r²SCAN+rVV10 predicts that an isolated slab with 5 metal-atom layers built from bulk ferroelectric Pca21 Hf0.5Zr0.5O2 in the (111) orientation (polarization along c, alternating Hf and Zr planes, 1 F⁻ adsorbed on the positive surface and as many O replaced by F on the negative surface per 45 Å² cell) (remark: not checked against measurements) has a mean bond distance from O to its 4 nearest-neighbor cations at the surface the polarization points toward of 2.18 Å and an average q_Bader of O bound to 4 cations (P+ face) of -1.35 e.